DFT results

With HSE06, we obtain for Hf2MoSiC4 in P3m1 (+1.5% uniaxial strain along [1-100]) a mean atomic volume of 13.6 Å³ per atom.
Calculations on Ir3Ga2Al in P4/mmm with GGA-PBEsol yield a mean atomic volume of 13.6 Å³ per atom.
Calculations on HfTaSi2 in P4/mmm with r²SCAN yield a mean atomic volume of 16.1 Å³ per atom.
With GFN1-xTB (tight binding), we obtain for ordered Sn0.5Ge0.5 in P63mc a mean atomic volume of 28.3 Å³ per atom.
With SCAN+rVV10, we obtain for CaCd2ZnS4 in R3m (remark: doubtful: the cell isn't fully relaxed) a mean atomic volume of 24.8 Å³ per atom.
With LDA, we obtain for AuCuIn4 in P4/mmm (+1% biaxial strain in the (110) plane) a mean atomic volume of 21.2 Å³ per atom.
With r²SCAN, we obtain for Cs2Cd2SPo2 in C2/m (+2% uniaxial strain along [001]) a mean atomic volume of 40.3 Å³ per atom.
With r²SCAN, we obtain for Ti3Ta6Mo2W in Immm a mean atomic volume of 17.1 Å³ per atom.
With PET-OMAD-S (machine-learned potential), we obtain for GaAlAsSb in P3m1 a mean atomic volume of 25.6 Å³ per atom.
With LDA, we obtain for GaAl6As7 in R3m a mean atomic volume of 22.3 Å³ per atom.
Calculations on CdAs2 in I4122 (-3% biaxial strain in the (110) plane) with PET-OMat-S (machine-learned potential) yield a mean atomic volume of 25.6 Å³ per atom.
With r2SCAN+SOC, we obtain for TiNb3C2N2 in P4/mmm a mean atomic volume of 10.7 Å³ per atom.
Calculations on Au4AgIn in C2/m (+1.6% uniaxial strain along [001]) with r²SCAN yield a mean atomic volume of 18.1 Å³ per atom.
Calculations on NiCo2Pt in P4/mmm with optB88-vdW yield a mean atomic volume of 12.2 Å³ per atom.
With r2SCAN+SOC, we obtain for In4NPAs2 in P3m1 a mean atomic volume of 24.3 Å³ per atom.
Calculations on Cu2InGaSe4 in I-4 (+1% uniaxial strain along [110]) with r²SCAN yield a mean atomic volume of 23.3 Å³ per atom.